First-principles data

an isolated pair of neutral F and Pb atoms, lowest electronic state found, head-on collision, by centre-of-mass energy by scalar-relativistic PBE0 (remark: not checked against measurements; lacks spin-orbit coupling, which matters here) => r$_{min}$(E = 1 eV) 1.550 Å, r$_{min}$(E = 3 eV) 1.499 Å, r$_{min}$(E = 10 eV) 1.382 Å, r$_{min}$(E = 30 eV) 1.214 Å, r$_{min}$(E = 100 eV) 0.976 Å
rutile TiO$_2$/SiO$_2$ (100) superlattice, 7 cation planes alternating with 1, zero external stress, symmetry P2/m, a, b, c directions of undistorted rutile by DFT (PBEsol) (remark: the same calculation in PBEsol on the r2SCAN+rVV10 structure missed its lab check) => optical dielectric constant along the a axis 6.66, high-frequency relative permittivity ε$_∞$ in the b direction 6.67, high-frequency dielectric constant along c 8.30
amorphous HfO$_2$ surface with an OH density of 6.7 nm⁻², reaction HfI4 → HfI4* (between the inhibitors) at a full inhibitor layer of (dimethylamino)trimethylsilane (bound by SiMe3(NMe2) + H* → SiC3H9* + C2H7N; 2.5 per nm²), less one molecule per cell,, 1.19 nm² slab cell, gas phase at 10 Pa by transition-state theory on HSE06-D3(BJ)//r2SCAN+rVV10 (remark: not checked against measurements; a higher saddle may lie on the way; a lower path may exist; from a constrained structure, not a true saddle; one patch of a glass that a learned potential made; the top may be a constrained point on the way into the layer; with estimated vibrations) => decadic logarithm of the rate coefficient in s⁻¹ for reaction out of the adsorbed state at 250 °C 4.4
Ni adatom on Al-terminated D513 Ni2Al3(0001), without reconstruction, thermodynamically most stable termination by PBEsol + transition-state theory with r2SCAN vibrations (remark: the same calculation in r2SCAN missed its lab check on pure metals' adatoms; this ideal face wouldn't be stable in equilibrium) => log10 of the defect diffusion coefficient in cm²/s at 300 °C -15.5, log10 of the mass-transfer surface diffusivity δ$_s$·D$_s$ in cm^3/s at 100 °C, stoichiometric composition -41.6, log10 of the mass-transfer surface diffusivity δ$_s$·D$_s$ in cm^3/s at 300 °C, stoichiometric composition -30.4, log10 of the mass-transfer surface diffusivity δ$_s$·D$_s$ in cm^3/s at 400 °C, stoichiometric composition -27.3
amorphous 4:2:3 indium-gallium-zinc oxide, O atom (bonded to 1 In, 1 Ga and 1 Zn at 1.88 to 2.11 Å), pristine, quenched model 3 by r2SCAN with semicore states (remark: such values missed their lab check; a learned potential made the glass; the sign means little, as η is near 1) => ¹⁷O quadrupolar coupling constant C_Q 4.07 MHz
reaction AlH(CH$_3$)Cl* → AlHCl* + CH$_3$* on Al-terminated γ-TiAl(110) by harmonic transition-state theory on RPBE//rev-vdW-DF2 => log10 of the forward rate constant in s⁻¹ at 200 °C 7.0, log10 of the forward rate constant in s⁻¹ at 300 °C 8.0, log10 of the forward rate constant in s⁻¹ at 400 °C 8.7, log10(k$_{rev}$/s⁻¹) at 300 °C, per site at unit coverages 9.9, log10 of the reaction probability per gas-surface collision at 300 °C -0.2
gaseous GaH2F⁻, doublet, anion of: fluorodihydridogallium by ωB97X-D3(BJ) => harmonic wavenumber of normal mode 1 of 6 in order of increasing frequency 514 cm-1, harmonic wavenumber of normal mode 2 of 6 in order of increasing frequency 532 cm-1, harmonic wavenumber of normal mode 3 of 6 in order of increasing frequency 618 cm-1, harmonic wavenumber of normal mode 4 of 6 in order of increasing frequency 706 cm-1, harmonic wavenumber of normal mode 5 of 6 in order of increasing frequency 1702 cm-1, harmonic wavenumber of normal mode 6 of 6 in order of increasing frequency 1704 cm-1
third transition state in the aqueous oxidation of the Si-Si bond of SiH(OH)-Si on an edge of a ten-atom cage cut from silicon and capped with H, as on a (100) face (a cluster model of silicon) by H2O2, 3 further explicit waters, etchant at 1 mol/L, multistep oxidation; at this point: Si-O forms, Si-Si breaks, O-O breaks and 3 H transfers by B3LYP-D4/C-PCM => Si(central)–Si(leaving) bond length 2.492 Å, magnitude of the unstable-mode frequency 348 cm-1